Simulation summary

formula; symmetry; system; theory; remark; result
bixbyite-structure Y₂O₃(111) slab, originally clean, partially S-exchanged (0.5 O per nm² replaced); -; reaction O(surface) + H2S(g) → S(surface) + H2O(g), periodic surface cell, 1.94 nm² in area; rev-vdW-DF2//r2SCAN+rVV10; not checked against measurements; ΔE_r averaged over coverage from 0 to this value -0.20 eV
monoclinic ZrO₂; P2₁/c; (Ge_Zr + Nb_Zr) complex, charge 0, spin 1/2, about C1 symmetry, nucleus: Zr with 7 O at 2.05 to 2.28 Å, 3.65 Å from the atom with the most spin; DD-PBE0 on HSE06 geometries; "hardly checked against measurements for such a metal; this charge is never the stable one; the isotropic part is numerically unsure by about 3 MHz; the isotropic part lacks core polarization"; isotropic ⁹¹Zr HFCC -6.71 MHz